DFT results

[HSE06-D3(BJ) on r2SCAN+rVV10 geometries] one N atom on free-standing graphene with a divacancy whose 4 rim atoms each carry one H (remark: r2SCAN+rVV10 missed the one such barrier measured; partly strain, at r2SCAN+rVV10's lattice constant): energy of the membrane-crossing transition state relative to the separated atom and sheet = 0.13 eV, saddle-point energy for passage through the sheet, referenced to ½ N2 = 5.00 eV, energy relative to an adatom on the pristine sheet, at the transition state for passing through = 0.54 eV
[r²SCAN] amorphous In-Ga-Zn oxide (In:Ga:Zn = 2:1:2), metal with a share of the trapped electrons at an O vacancy (charge 0) (remark: such values missed their lab check; a learned potential made the glass; some sites may ionize in a larger cell; some sites include a lasting rearrangement of the glass): maximum absolute ⁷¹Ga quadrupolar coupling constant C_Q among 16 sites where that atom is Ga = 34.6 MHz, 1σ variability of the ⁷¹Ga QCC magnitude (C_Q) among 16 Ga sites = 6.0 MHz, mean absolute quadrupolar coupling constant C_Q (e²qQ/h) of ⁷¹Ga over the 13 sites with 3 O neighbours = 17.7 MHz